First-principles data

formula  case  theory  remark  isotropic ¹⁷O hyperfine coupling a [MHz]  axial ¹⁷O hyperfine coupling b (A∥ = a + 2b) [MHz]  quadrupole coupling eQVzz/h of ¹⁷O [MHz]  net spin on the atom (in its Voronoi cell) [electrons]
alpha-quartz SiO2  substitutional Cu impurity at the Si site, charge +1, spin 2, about C2 symmetry, nucleus: O with 2 Si at 1.59 to 1.63 Å, 4.29 Å from the atom with the most spin, mean of 2 alike  DD-PBE0 on HSE06 geometries  a lower, rearranged state exists  -1.01  -1.87  -5.40  0.035